formula & space group & case & method & remark & enthalpy of formation [eV per atom] & lab value \\
\hline
MgHgNF & P3m1 & - & PBE & - & -0.90 & - \\
GeSc$_2$SeTe$_3$ & - & atomically thin sheet & AM05 & doubtful: it includes the strain energy of another functional's geometry & -0.94 & - \\
GaGe$_2$SbSe$_5$ & P3m1 & - & rev-vdW-DF2 & - & -0.30 & - \\
FeRu$_3$Zn$_2$Ge$_2$ (iron ruthenium zinc germanide) & I4mm & - & PBE & - & -0.05 & - \\
In2GaAlSe6 & P-6m2 & - & BLYP & doubtful: it includes the strain energy of another functional's geometry & -0.48 & - \\
PdBi$_2$S$_6$ (palladium bismuth sulfide) & C2/m & - & LDA & - & -0.40 & - \\
Zn$_4$InScO$_7$ (zinc indium scandium oxide) & P6$_3$/mmc & - & PBEsol & doubtful: it includes the strain energy of another functional's geometry & -1.91 & - \\
Al4InN5 & R-3m & - & PET-OMat-S (machine-learned potential) & - & -0.87 & - \\
Mg6ZnO7 & R-3m & - & r2SCAN+D3(BJ)-ATM & doubtful: it includes the strain energy of another functional's geometry & -2.81 & - \\
Ir-Ni-Cu compound IrNiCu & Fmm2 & - & PET-OMat-S (machine-learned potential) & - & 0.19 & - \\
In$_5$Al$_2$GaS$_8$ (indium aluminum gallium sulfide) & C2 & - & PBEsol & - & -0.63 & - \\
VNbC$_2$ (vanadium niobium carbide) & P$\bar{6}$m2 & - & PBEsol & - & -0.49 & - \\
GeSi3O8 & C2 & - & LDA & - & -2.82 & - \\
InGa$_2$Sb$_3$Te$_9$ & - & atomically thin sheet & LDA & - & -0.10 & - \\
Hf2SiGeO8 & P2/m & - & PBEsol & - & -2.85 & - \\
BaCaZr$_2$O$_6$ (barium calcium zirconium oxide) & Fm$\bar{3}$m & - & PBEsol & - & -3.28 & - \\
TbMnBC & Pnma & - & PBE & - & -0.08 & - \\
SnCdSe$_2$ (tin cadmium selenide) & R$\bar{3}$m & - & PBEsol & - & -0.45 & - \\
NaFeO2 & P41212 & - & PBE+U & - & -1.82 & Na2Fe2O4 (phase not stated): formation enthalpy = -1330.5 kJ/mol (298 K) \\
InAlAsSb & Pmm2 & - & PBE & - & -0.22 & - \\
Ni-Au-Cu-Sn compound Ni$_4$AuCuSn$_2$ & Amm2 & - & WC & doubtful: it includes the strain energy of another functional's geometry & -0.08 & - \\
rock-salt ScAs & Fm-3m & - & PBE & doubtful: it includes the strain energy of another functional's geometry & -1.36 & formation enthalpy = -268 kJ/mol (298 K) \\
MgSiSb$_2$ & Pna2$_1$ & - & LDA & - & -0.01 & - \\
Sr$_3$VO$_4$ (strontium vanadium oxide) & Pm$\bar{3}$m & - & PBEsol & - & -2.30 & - \\
sodium metaphosphate & R3m & - & LDA & doubtful: it includes the strain energy of another functional's geometry & -2.16 & NaPO3 (phase not stated): formation enthalpy = -288.6 kcal/mol (298 K) \\
HfGe$_4$SiN$_8$ & C2/m & - & PET-OMat-S (machine-learned potential) & - & -0.33 & - \\
Sc$_3$GaAlN$_5$ (scandium gallium aluminum nitride) & Cm & - & PBEsol & - & -1.47 & - \\
MnVO$_3$ (manganese vanadium oxide) & P2$_1$/c & - & PBE+U & - & -2.28 & - \\
ordered Zn$_{0.8}$Hg$_{0.2}$Te & Imm2 & - & PET-MAD-S 1.6+D3(BJ) (machine-learned potential) & - & -0.49 & - \\
lutetium pyrosilicate & C2/m & - & PBEsol & - & -3.27 & - \\
Pb$_2$FeV$_2$O$_8$ (lead iron vanadium oxide) & P2$_1$/m & - & PBE+U & - & -2.04 & - \\
BaSrHfGeO$_6$ & F$\bar{4}$3m & - & r2SCAN & - & -3.12 & - \\